DFT results

* NbKS2 (space group P63/mmc, hexagonal): r2SCAN+rVV10 magnetization M 0.00 Bohr magnetons per atom